Simulation summary

* a-HfO2:OH (6.7 per nm²) with O-Ru(dmpd)* from the O-H* + Ru(dmpd)2 → O-Ru(dmpd)* + Hdmpd step, reaction Ru(dmpd)* + H2 → RuH(dmpd)* + H* (with that H on an atom that held the fragment), 10 Pa gas pressure, 1.19 nm² cell: transition-state theory on optB88-vdW//r2SCAN+rVV10 (remark: not checked against measurements; one patch of a glass that a learned potential made; the precursor's own reaction is doubtful; the product can fall back, so it assumes a further step that takes 1 s; the product is barely a minimum) log10 of the site-normalised net rate (s⁻¹) at 150 °C, parallel reactions not considered -19.5, log10 of the site-normalised net rate (s⁻¹) at 250 °C, parallel reactions not considered -17.8, log10 of the site-normalised net rate (s⁻¹) at 350 °C, parallel reactions not considered -16.7, log10 of the site-normalised net rate (s⁻¹) at 450 °C, parallel reactions not considered -15.9
* bare TiN(100), reaction [C6H6N]* + SiH3(NSi2H6) → NSi2H6* + [C6H6N]SiH3 at a full inhibitor layer of aniline (bound by aniline → C6H6N* + ½ H2; 4.5 per nm²), 1.78 nm² cell, gas at 10 Pa: transition-state theory on optB88-vdW//r2SCAN+rVV10 (remark: not checked against measurements; a higher saddle may lie on the way; from a constrained structure, not a true saddle; its electronic state is in doubt; other bonds change too; the top may be a constrained point on the way into the layer; with estimated vibrations) decadic logarithm of the rate coefficient in s⁻¹ for reaction out of the adsorbed state at 250 °C -20.2
* methylated amorphous SiO2 (a model of SiOCH), with 2.8 Si-CH3 and 1.4 OH per nm², reaction O-H* + AlHMe2 → O-AlHMe* + CH4 (AlHMe2 = hydridodimethylaluminium) at a full inhibitor layer of (dimethylamino)trimethylsilane (bound by SiMe3(NMe2) + H* → SiC3H9* + C2H7N; 0.7 per nm²), 1.45 nm² cell: ωB97M-V//r2SCAN+rVV10 (remark: not checked against measurements; one patch of a glass that a learned potential made; the slab may have a lower form) E_TS − E(separated reactants) 0.68 eV, activation energy from the adsorbed state 1.59 eV, transition-state destabilization by the inhibitor (positive if raised), inhibited minus uninhibited surface at their respective best sites 1.13 eV, ΔE, separated reactants → adsorbed products -1.62 eV, ΔE, separated reactants → separated products -1.24 eV